{"formula": "Ge2SiP3", "case": "two-dimensional structure", "xc": "HSE06@PBE", "computed band-gap energy [eV]": 2.4}